Calculated properties

compound  system  functional  remark  result
a shorted capacitor of polar (Pca21) Hf0.5Zr0.5O2 (001) between Si-ended CoSi2(001) electrodes  4 cation planes thick, ordered alloy, fluorite-type CoSi2 strained to fit the film, abrupt single-domain model, polarization counted from cubic fluorite, at the interface that the polarization points toward  r2SCAN+rVV10  not checked against measurements; the electrode is strained by up to 5.1%  areal density of O(film)–Si(electrode) contacts 7.6 per nm²; min. contact length (film O to electrode Si) 1.73 Å; interatomic distance averaged over O(film)···Si(electrode) contacts 1.73 Å; areal density of Hf(film)–Si(electrode) contacts 15.1 per nm²; min. contact length (film Hf to electrode Si) 2.82 Å; interatomic distance averaged over Hf(film)···Si(electrode) contacts 2.96 Å
shorted Hf₀.₅Zr₀.₅O₂-based FeCAP (Pca21 phase, (001) orientation) with MoSi₂(001) electrodes terminated by silicon  8 cation planes thick, ordered alloy, tetragonal MoSi2 strained to fit the film, abrupt single-domain model, polarization counted from cubic fluorite, at the interface that the polarization points away from  r2SCAN+rVV10  not checked against measurements  areal density of O(film)–Si(electrode) contacts 7.6 per nm²; min. contact length (film O to electrode Si) 1.66 Å; interatomic distance averaged over O(film)···Si(electrode) contacts 1.69 Å; areal density of O(film)–Mo(electrode) contacts 1.9 per nm²; min. contact length (film O to electrode Mo) 2.37 Å; interatomic distance averaged over O(film)···Mo(electrode) contacts 2.37 Å